Formula; Functional; Remark; log10 of the per-collision reaction probability at 100 °C in the high-pressure limit; log10 of the per-collision reaction probability at 200 °C in the high-pressure limit; log10 of the per-collision reaction probability at 300 °C in the high-pressure limit; log10 of the per-collision reaction probability at 400 °C in the high-pressure limit
ligand-exchange pathway from MoO2Cl2 + Ga(CH3)3 to MoO2(CH3)Cl + Ga(CH3)2Cl in the gas phase; transition-state theory with Eckart tunneling on ωB97M-V//ωB97X-D3(BJ); "not checked against measurements; overstated, as the saddle lies below the reactants"; -6.3; -6.2; -6.1; -6.0
the gas-phase ligand exchange RuOF4 + Al(C2H5)3 → RuO(C2H5)F3 + Al(C2H5)2F; transition-state theory with Eckart tunneling on ωB97M-V//ωB97X-D3(BJ) (ωB97X-V for some structures); "not checked against measurements; overstated, as the saddle lies below the reactants"; -1.6; -2.5; -3.0; -3.4
the gas-phase protolysis RuCp2 + CH3C(O)OH → Ru(CH3C(O)O)Cp + CpH; transition-state theory with Eckart tunneling on ωB97M-V//ωB97X-D3(BJ); this method missed its lab check on rates; -32.9; -26.9; -23.0; -20.3
gas-phase reaction between Nb(CH3)3Cl2 and NH2 yielding Nb(CH2)(CH3)2Cl2 and NH3 by abstraction; transition-state theory with Eckart tunneling on ωB97M-V//ωB97X-D3(BJ); not checked against measurements; -6.3; -5.8; -5.5; -5.1